Simulation summary

Au3AgCu2 in P4/mmm, (110) surface, 8.0 Å film by HSE06 → calculated energy band gap 0.0 eV
YGaI₄ (yttrium gallium iodide) in C2/m, No. 12, neutral I monovacancy (VI) (next to 2 Ga and 1 Y), 36-atom host supercell by rVV10 (remark: doubtful) → M_tot per cell 1 μ_B
awaruite (Ni₃Fe), Ta substitutional on Ni (TaNi), 1 of 24 replaced by PET-OMat-S (machine-learned potential) → substitution energy E_sub 0.2 eV
Sr-Ca-Au compound Sr₂Ca₂Au in C2/m, No. 12, K substitutional on Sr (KSr), 1 of 12 replaced by HSE06 (remark: doubtful: the cells may differ in a second way, such as a distortion that only some of them made, so their differences needn't come from the stated change) → substitution energy E_sub 0.5 eV
HgAsP in R3m, No. 160 by MACE-MPA-0 (machine-learned potential) → bulk modulus B 21 GPa
FePt2Ni in I-4m2, (100) surface, 9.3 Å film by AM05 → calculated energy band gap 0.0 eV
β-Y₂Si₂O₇ in C2/m, No. 12, Ag substitutional on Y (AgY), 16.7% Ag doping by r2SCAN+D3(BJ)-ATM → M_tot per cell 2 μ_B, largest local magnetic moment (spin contribution) 0.812 μ_B
Mn-Co-Al compound Mn₂Co₃Al in Cmmm, No. 65 by HSE06 → magnetization M 1.8 μB per atom
Sc₂In₃GaN₆ (scandium indium gallium nitride) in C2/m, No. 12 by HSE06 → calculated energy band gap 1.5 eV
Sr-Cu-In compound SrCu₂In₅ in C2/m, No. 12, (001) face, 4.0 Å thick by HSE06 → electronic density of states near the Fermi level (within about 0.2 eV) 0.777 states/eV per atom
LaYSbO₂ in I4mm, No. 107, (100) face, 3.9 Å thick by HSE12 → electronic density of states near the Fermi level (within about 0.2 eV) 0.334 states/eV per atom
Sc₅AlN₆ (scandium aluminum nitride) in Pmmm, No. 47, neutral Al monovacancy (VAl), 48-atom supercell, elemental reference states by PET-OMat-S (machine-learned potential) → defect formation enthalpy ΔHf 6.8 eV